DFT results

Within DD-PBE0, O_i in amorphous InGaZnO4 (at a site where it rests at charge 0 as a peroxide ion, with O bonded to Ga at 1.91 Å, In at 2.63 Å, and O bonded to In at 2.17 Å, In at 2.24 Å) (remark: a learned potential made the glass; not checked against measurements, and a related check on crystals missed; one site in one model; includes a lasting rearrangement of the glass) is found to have a (0/-2) CTL below the CBM of 1.46 eV and a (0/-2) CTL above the VBM of 1.88 eV.